At the rev-vdW-DF2 level, HfCp(NMe2)3 adsorbed on Mo(110), with half a layer of O in threefold hollows (2×1) (undissociated, 0.89 molecules/nm²) (remark: not checked against measurements; at best metastable, as a reacted form is lower in r2SCAN+rVV10) shows an adsorption energy (negative if bound) of -1.49 eV.

According to GGA-PBEsol, the band of the symmetric Si-Cl stretch of Cl bonded to Si (mixed with the motion of the slab's own bonds; Si-Si stretch of Si bonded to three Cl and Si; one mode per cell) at the reacting site after the step Si-H* + SiCl4 → Si-SiCl3* + HCl on hydrogen-terminated silicon (100)-(2×1) with one hydrogen atom at each end of every dimer (simulation cell of 1.2 nm²) (remark: the product may have lower forms) has a mean bond distance of the stretching bonds of 2.055 Å.

At the r²SCAN+rVV10 level, tetrakis(dimethylamido)hafnium adsorbed on a full inhibitor layer of butanethiol (bound by BuSH → C4H9S* + ½ H2; 5.6 per nm²), less one molecule per cell, on Cu(110) (clean surface) (supercell area of 1.08 nm²) shows a shortest H(molecule)–H(inhibitor) distance of 2.28 Å, a precursor Hf height above the top non-hydrogen atom of the undisturbed layer of 2.3 Å and an adsorbate net charge from Bader analysis of 0.01 e.

According to transition-state theory on HSE06-D3(BJ)//r²SCAN+rVV10 with a ωB97M-V cluster correction, the etch step (*NH)(*O)2SiF + HF(g) → (*NH)(*O)SiF2 + *OH (HF breaking the Si-O back bond; NH in place of one of the site's O neighbours) on SiO$_{2}$(101) surface in the α-cristobalite phase with a silanol number of 4.9 OH/nm² (single silanols) (in-plane cell area of 1.63 nm²) (remark: r2SCAN+rVV10 missed its lab check on barriers) has a decadic logarithm of the barrier-crossing frequency per vacant site in s⁻¹ from the gas at 1 Torr and 25 °C of -13.7, a decadic logarithm of the barrier-crossing frequency per vacant site in s⁻¹ from the gas at 1 Torr and 250 °C of -6.9, a decadic logarithm of the barrier-crossing frequency per vacant site in s⁻¹ from the gas at 1 Torr and 600 °C of -3.2, a log10 of the rate constant in s⁻¹ for reaction from the adsorbed state at 25 °C of -13.6, a log10 of the rate constant in s⁻¹ for reaction from the adsorbed state at 250 °C of -2.6 and a log10 of the rate constant in s⁻¹ for reaction from the adsorbed state at 600 °C of 3.2.

According to TASK, Hf replacing In, plus added H, near the interface of an amorphous HfO$_{2}$ layer on amorphous In$_{2}$O$_{3}$ (depth in a-In$_{2}$O$_{3}$ = 3.0 Å, relative to interface 1) (remark: one site in one model; the glass itself may hold the carrier; includes a wider rearrangement of the stack; the same calculation in HSE06 missed its lab check) has an ε(+4/+2) − E$_{VBM}$, a-In$_{2}$O$_{3}$ of 0.37 eV.

At the r²SCAN ΔSCF on r²SCAN+rVV10 geometries level, a surface Ru atom (bonded to 6 Al and 4 Ru, and to Cl of the adsorbate; 0.1 Å above the adsorbate-free surface's top heavy atom) beside intact adsorbed HCl on pristine RuAl (110) facet (surface coverage 1.00 nm⁻²) (remark: its lab check passed, but had no case like this; its calibration, in a metal, may not carry over; at best metastable, as a reacted form is lower) shows a BE(Ru 3d5/2) relative to the Fermi edge with single-line experimental calibration of 278.72 eV.

At the HSE06 on r²SCAN geometries level, a Ga atom (bonded to 4 O; 3.67 Å from the defect) at interstitial H (charge -1; as H on metal; nearest metals Zn at 1.6 Å, Zn at 1.7 Å, In at 3.2 Å, In at 3.4 Å and Zn at 3.4 Å) in a-InGaZnO$_{4}$ at a low density of 5.53 g/cm³ (remark: such values missed their lab check; a learned potential made the glass; usually not the lowest form at this charge) shows a C_Q(⁷¹Ga) of -24.2 MHz.

According to HSE06+rVV10 on r²SCAN+rVV10 geometries, one Cu atom on free-standing 1L 1H-MoS$_{2}$ with a 21.8°-misoriented 5-7 tilt boundary with S-S bonds (remark: the same calculation in r2SCAN+rVV10 missed its lab check) has a depth of the deepest binding site below the free-atom energy (positive if bound) of 3.09 eV, an energy of the transition state for crossing the sheet, with the free atom as zero of -2.78 eV, a most favorable site energy, adatom on the perfect sheet as reference of -1.71 eV and a transition-state energy for passing through the sheet, relative to an adatom on the pristine sheet of -1.40 eV.

At the r²SCAN + SOC level, SrMg (space group Pm$\bar{3}$m) (relaxed using the r2SCAN functional) shows a ρ₀λ product (constant mean free path approximation) of 14.3 ×10⁻¹⁶ Ω m².

According to LDA on r²SCAN+rVV10 geometries, a short-circuited Pt(111)/wurtzite Zn$_{0.67}$Mg$_{0.33}$O(0001)/Pt(111) capacitor (MFM stack with abrupt interfaces, single-domain FE of 8 cation layers, lower-fraction cation in ordered zigzag chains, FCC platinum strained to the FE lattice) (remark: the same calculation in HSE06 missed its lab check; a band edge may be pinned at the Fermi level) has an n-type SBH (polarization away from the interface) of 0.14 eV, an n-type Schottky barrier with polarisation pointing towards the interface of 0.68 eV, a hole Schottky barrier height with polarization pointing away from the interface of 1.51 eV and a p-type SBH (polarization into the interface) of 0.97 eV.

According to CCSD(T)//ωB97X-D3(BJ), gaseous BHCl (name: chlorohydridoboron) has an IE_ad of 7.54 eV.

At the HSE06 level, As$_{\mathrm{Si}}$ in β-Si$_{3}$N$_{4}$ (space group P6$_{3}$/m) (charge -2, spin 1/2, about C1 symmetry, nucleus: Si with 4 N at 1.70 to 1.76 Å, 2.91 Å from the atom with the most spin) (remark: this charge is never the stable one) shows a Voronoi spin population of the atom of 0.013 electrons, a PAW-sphere s spin population of the atom of 0.002 electrons, a local p-channel spin population (PAW-sphere projection) of 0.003 electrons and a N$_{d}$↑ − N$_{d}$↓ in the atom's PAW sphere of 0.003 electrons.

According to G0W0 from r²SCAN + r²SCAN+rVV10 relaxation energies, boron-site vanadium in h-BN (space group P6$_{3}$/mmc) (remark: less sure for a partly filled d or f shell; an unsure finite-size correction; the host's gap may be too narrow; not converged with the cell's size; not checked against measurements) has a (+2/+1) double donor level above the valence band of 0.73 eV.

According to ωB97M-V//ωB97X-D3(BJ), gaseous RhMe(CO) (name: carbonyl(methyl)rhodium) has a contribution of rhodium 4d atomic orbitals to the molecular orbital that loses an electron on vertical ionization of 78 %, a contribution of rhodium 5s atomic orbitals to the molecular orbital that loses an electron on vertical ionization of 13 %, a contribution of carbon 2p atomic orbitals to the molecular orbital that loses an electron on vertical ionization of 5 % and a r$_{rms}$ (ionized orbital, vertical ionization) of 1.2 Å.

At the ωB97M-V//ωB97X-D3(BJ) level, NbO(OH)$_{2}$ → NbO(OH) + OH (gas phase) (remark: not checked against measurements) shows a bond cleavage energy at 0 K of 5.33 eV.

At the PBE0-D4//rev-vdW-DF2 level, the sublimation Al2(C12H26N2O2)2(Me)2(s) → Al2(C12H26N2O2)2(Me)2(g) (C12H26N2O2 has SMILES CN(C)CCN(CC(C)(C)[O-])CC(C)(C)[O-]) (molecular crystal, space group P21/c, 2 formula units per primitive cell) (remark: the same calculation in rev-vdW-DF2 missed its lab check on differences between like compounds) shows a ΔE$_{sub}$ (static, no vibrations) of 143.8 kJ/mol, a heat of sublimation at 298 K (approximated as static energy − 2RT) of 138.8 kJ/mol and a change in D4 dispersion energy on sublimation (static, gas minus crystal) of 162.7 kJ/mol.

At the ωB97M-V with measured sublimation enthalpies and rev-vdW-DF2's formation energy of the solid level, the reaction Co(tmeda)Cl2(g) + 3/2 Si2H6(g) → CoSi2(s) + tmeda(g) + SiCl2(g) + 9/2 H2(g) (tmeda: tetramethylethylenediamine) (remark: this method missed its lab check) shows a reaction enthalpy at 298 K of -0.82 eV.

At the RPBE//rev-vdW-DF2 level, SiClOCH(CH$_{2}$N(CH$_{3}$)$_{2}$)(CH$_{3}$)* → SiCl* + dmap* on the Ni/Si-terminated NiSi(111) surface (dmap: 1-dimethylamino-2-propoxide) (remark: the saddle has no imaginary mode on a rigid slab; the barrier may be too low, as DFT didn't follow the whole path) shows an activation barrier relative to the adsorbed reactant of 0.39 eV.

At the HSE06 level, wurtzite Al0.83Sc0.17N with O on 6.25% of the anion sites and compensating vacancies on 2.08% of the cation sites (stress-free, one quasi-random Al39Sc8N45O3 cell) shows a √(C$_{33}$^D/ρ) of 9.67 km s⁻¹.

According to PBEsol at r²SCAN's lattice, F on O's site next to a vacancy of Si in HfSiO4 (space group I41/amd) (charge -3, Cs symmetry) has a d$_{min}$(F–Hf) at the defect of 2.029 Å.

At the r²SCAN level, wurtzite-structure Al$_{0.67}$Sc$_{0.33}$N with 2.08% of its cation sites occupied by In (stress-free, Al$_{31}$Sc$_{16}$InN$_{48}$ SQS supercell, one configuration) (remark: the same calculation in r2SCAN+rVV10 missed its lab check) shows a thickness coupling coefficient kt² of 19.0 %.

According to PBE0-D3(BJ) on r²SCAN+rVV10 geometries, the reaction Ge-O + HF → Ge-F + H-O of one molecule with one Ge-O bond in amorphous phase of GeO$_{2}$ (lowest of all such bonds tested) (remark: the same calculation in r2SCAN+rVV10 missed its lab check on reaction energies; a learned potential made the glass) has a reaction energy relative to the gas-phase molecule and the pristine glass (negative = exothermic) of -0.83 eV.

According to r²SCAN on HSE06 geometries, P$_{\mathrm{O}}$ in periclase (MgO) (spin-1 center with charge +1, near-D$_{3d}$ configuration) (remark: such values missed their lab check; not corrected for spin contamination) has a spin-spin contribution to the zero-field splitting D of 7758 MHz and an unsigned ZFS E value (electron spin dipolar term only) of 0.00 MHz.

According to PBEsol ΔSCF on r²SCAN+rVV10 geometries, a Cl atom (in Cl3W; bonded to W) of reacted WCl5 (split into Cl3W (on Ru) and 2 × Cl (on Ru)) on bare Ru(0001) slab (surface coverage 0.99 nm⁻²) (remark: not checked against measurements; other products may be lower) has a Cl 2p3/2 binding energy shift relative to Cl bonded to H in gas-phase HCl (work function of the adsorbate-free surface added) of -4.32 eV.

At the r²SCAN+rVV10 level, wurtzite GaN with Zn on 8.33% of the cation sites and Si on 8.33% of the cation sites ((0001) film at 0% biaxial strain, one quasi-random Ga40Zn4Si4N48 cell, single domain) (remark: this method missed its lab check) shows a d$_{33}$,f along the film normal of 1.88 pm/V.

According to HISS + transition-state theory with r²SCAN prefactors, oxygen vacancy in amorphous In–Zn–O (In:Zn = 5:1) (S2 (174-atom structural model)) (remark: a learned potential made the glass; not checked against measurements) has a log10 of the defect diffusion coefficient in cm²/s for charge state +2 at 100 °C of -14.2, a log10 of the defect diffusion coefficient in cm²/s for charge state +2 at 200 °C of -11.7, a log10 of the defect diffusion coefficient in cm²/s for charge state +2 at 300 °C of -10.0 and a log10 of the defect diffusion coefficient in cm²/s for charge state +2 at 400 °C of -8.9.

At the r²SCAN+rVV10 level, a wurtzite AlN(0001) capacitor with N-terminated WN(0001) electrodes under short-circuit boundary conditions (8 cation planes thick, NiAs-type WN strained to fit the film, abrupt single-domain model, at the interface that the polarization points toward) (remark: not checked against measurements; an electrode reconstructed) shows a distance between the film's outermost cation plane and the first electrode plane of 1.83 Å, an out-of-plane buckling of the electrode's atomic layer adjacent to the film of 0.13 Å, a Bader charge summed over the near half of the electrode, per interface area of -7.61 e/nm², a Bader atomic charge averaged over the film's outermost N atoms of -2.35 e and a z(outermost N) − z(outermost cations) in the film (z pointing outward) of -0.56 Å.

At the GGA-PBEsol level, vacancy-compensated Fe-doped Pca2₁ HfO$_{2}$, Fe on 6.25% of cation sites and vacancies on 1.56% of O sites (stress-free, Hf$_{30}$Fe$_{2}$O$_{63}$ SQS supercell, one configuration) (remark: not checked against measurements) shows a calculated electronic band gap (counting any defect levels) of 0.91 eV.

At the ωB97M-V/SMD//B3LYP-D4 with no outer waters level, the aqueous equilibrium [CrF5(H2O)]²⁻ + F⁻ ⇌ [CrF6]³⁻ + H2O (remark: this method missed its lab check; the method's mean absolute error on like measurements is 8.1 log units) shows a log10 of the stability constant at 25 °C of 6.9 and a standard Gibbs energy of reaction (Δ$_{r}$G°) at 25 °C of -39.6 kJ/mol.

At the HISS level, a Si dangling bond (Si_2O≡Si•) near the interface of the HfO$_{2}$/SiO$_{2}$ stack with Si(001) (model 2) (0.6 Å into the Si from interface 1, the upper (001) face of Si against SiO2, Fermi level at the VBM of Si, against H2 molecules) (remark: one site in one model; not checked against measurements) shows an E$_{f}$ from the H-passivated site, q = +1 of 1.09 eV, an E$_{f}$ from the H-passivated site, q = 0 of 1.45 eV and an E$_{f}$ from the H-passivated site, q = -1 of 2.90 eV.

According to rev-vdW-DF2//r²SCAN+rVV10, the reaction O-H* + Hf(NMe2)4 → O-Hf(NMe2)3* + HNMe2 (Hf(NMe2)4 = tetrakis(dimethylamido)hafnium) at a full inhibitor layer of (dimethylamino)trimethylsilane (bound by SiMe3(NMe2) + H* → SiC3H9* + C2H7N; 2.7 per nm²), less one molecule per cell, on a-WO$_{3}$ with 4.1 OH/nm² (W native oxide model) (supercell area of 1.46 nm²) (remark: not checked against measurements; may be too low, as electrons probably enter the slab's coarsely sampled conduction band; one patch of a glass that a learned potential made) has a reaction energy to the adsorbed products, relative to the separated reactants of 0.00 eV and a reaction energy from the separated reactants to the separated products of 0.00 eV.

According to r²SCAN + Boltzmann transport with a constant mean free path, Hf$_{5}$GaSn$_{3}$ (space group P6$_{3}$/mcm) (relaxed using the r2SCAN functional) (remark: not checked against measurements) has a transverse Lorentz-force magnetoresistance Δρ/ρ (mean over three axes, B × MFP = 100 T nm) of 4.2 %, a transverse Lorentz-force magnetoresistance Δρ/ρ (mean over three axes, B × MFP = 1000 T nm) of 79 %, an orbital Δρ/ρ (B ∥ I, three-axis average, Bℓ = 100 T nm) of 1.6 % and an orbital Δρ/ρ (B ∥ I, three-axis average, Bℓ = 1000 T nm) of 22 %.